Computed values

Within HSE, magnesium replacing gallium (site 4 of 4) in Ga₄BNP₄ (space group #160) (1 in 12) is found to have a calculated widest gap near the Fermi level of 1.565 eV and a calculated gap between filled and empty levels of 0.000 eV.

A neutral Ge-on-Sn antisite in SnGe11 (space group R3) (48-atom cell, Sn-rich) was studied in r²SCAN+SOC (remark: doubtful: it includes the strain energy of another functional's geometry), where its formation energy equals -0.20 eV.

Within HSE12, the (112̄0) facet of NbRuGe (space group #187) (10.6 Å film) is found to have a calculated band gap of 0.00 eV.

A neutral scandium-on-yttrium antisite defect in YScRhPt (space group #99) (32-atom cell) was studied in r²SCAN, where its mean outward shift of the defect site's first shell of neighbours equals -0.051 Å and its largest shift of a host atom equals 0.081 Å.

Rhenium replacing manganese in MnAu₂Al (space group #123) (1 in 8) was studied in WC (remark: not the ground state), where its density of states within about 0.4 eV of the Fermi level equals 0.526 states/eV per atom, its spin polarisation near the Fermi level equals -32.01 %, its net spin moment of the cell equals 26.4 μB and its largest spin moment on one atom equals 3.870 μB.

Vanadium replacing niobium in C15 NbCr₂ (space group #227) (1 in 8) was studied in r²SCAN, where its density of states within about 0.4 eV of the Fermi level equals 1.047 states/eV per atom.

The (100) facet of TiNbMo₅ (space group #42) (7.9 Å film) was studied in r²SCAN+SOC, where its calculated band gap equals 0.00 eV.

Sr2Ga3 (space group Fdd2) was studied in GGA-PBEsol, where its density of states within about 0.4 eV of the Fermi level equals 0.538 states/eV per atom.

Arsenic replacing silicon (5-fold site) in SrCuSi₃ (space group #107) (1 in 27) was studied in HSE, where its substitution energy equals -0.05 eV.

Within PBEsol+DMFT, manganese replacing iridium in NiAs-type IrSn (space group #194) (8.33% Mn) is found to have a largest lasting moment of a d shell in the paramagnet of 3.492 μB and a largest instantaneous moment of a d shell of 3.634 μB.

Within GGA-PBEsol, nickel replacing platinum in PtB (space group #166) (1 in 14) is found to have a substitution energy of 0.20 eV.

Within SOGGA, a neutral ruthenium-on-antimony antisite defect in Mg₂RuCoSb₂ (space group #15) (24-atom cell, from the pure elements) (remark: doubtful: it includes the strain energy of another functional's geometry) is found to have a formation energy of 2.73 eV.